{"formula": "tetragonal LiNi₁₄Au₅", "sg": "I4/m, tetragonal", "xc": "PBEsol", "density of states within about 0.4 eV of the Fermi level [states/eV per atom]": 1.412, "spin polarisation near the Fermi level [%]": -53.32, "largest spin moment on one atom [μB]": 0.519}
{"formula": "trigonal Hf₃Ta₂S₃Se₇", "sg": "P3m1, trigonal", "case": "point defect Cl_Se (site 4 of 7), 1/21 substitution", "xc": "r2SCAN+SOC", "density of states within about 0.4 eV of the Fermi level [states/eV per atom]": 0.352}
{"formula": "trigonal Pt₅Se₉Te", "sg": "P3m1, trigonal", "case": "point defect v_Se⁰ (site 3 of 9), periodic cell with 45 atoms", "xc": "HSE06+D3(BJ)", "density of states within about 0.4 eV of the Fermi level [states/eV per atom]": 0.157}
{"formula": "orthorhombic Sc₅Rh₂Au", "sg": "Fmmm, orthorhombic", "case": "point defect Sc_Rh⁰, periodic cell with 32 atoms", "xc": "r2SCAN+SOC", "density of states within about 0.4 eV of the Fermi level [states/eV per atom]": 0.972}
{"formula": "TiNi6Ga", "sg": "P4/mmm", "xc": "r2SCAN+rVV10", "density of states within about 0.4 eV of the Fermi level [states/eV per atom]": 0.740}
{"formula": "hexagonal V₄NiGaC₂", "sg": "P6̄m2, hexagonal", "case": "point defect Sn_Ga, 1/4 substitution", "xc": "r2SCAN+rVV10", "density of states within about 0.4 eV of the Fermi level [states/eV per atom]": 0.611}
{"formula": "trigonal Ta₄Sn₈Pt₄PSe₃₁", "sg": "P3m1, trigonal", "xc": "mBEEF", "density of states within about 0.4 eV of the Fermi level [states/eV per atom]": 0.242}
{"formula": "ScHfPd6", "sg": "P63/mmc", "xc": "r2SCAN", "density of states within about 0.4 eV of the Fermi level [states/eV per atom]": 0.422}
{"formula": "tetragonal Hf₃FePt₁₂", "sg": "P4/mmm, tetragonal", "case": "point defect v_Pt⁰ (site 5 of 5), periodic cell with 32 atoms", "xc": "r2SCAN", "density of states within about 0.4 eV of the Fermi level [states/eV per atom]": 0.371, "spin polarisation near the Fermi level [%]": -16.75, "net spin moment of the cell [μB]": 9.732, "largest spin moment on one atom [μB]": 3.693}
{"formula": "tetragonal Y₈Ge₅S", "sg": "I4̄, tetragonal", "case": "point defect Sb_Ge (site 2 of 2), 1/10 substitution", "xc": "PBEsol", "density of states within about 0.4 eV of the Fermi level [states/eV per atom]": 0.671}
{"formula": "tetragonal ScTiAl₆", "sg": "P4/mmm, tetragonal", "xc": "HISS", "density of states within about 0.4 eV of the Fermi level [states/eV per atom]": 0.306}
{"formula": "tetragonal La₂InSi₂", "sg": "P4/mbm, tetragonal", "xc": "r2SCAN", "density of states within about 0.4 eV of the Fermi level [states/eV per atom]": 0.438}